Simulation summary

S at the (11-23)[1-100] symmetric tilt grain boundary in hcp Ru, substituting for Ru, 1.21 solute atoms per nm² / r²SCAN / closest S-Ru approach: 2.37 Å / S solute Bader net charge: -0.58 e / change in grain boundary normal expansion with respect to the clean boundary: -0.03 Å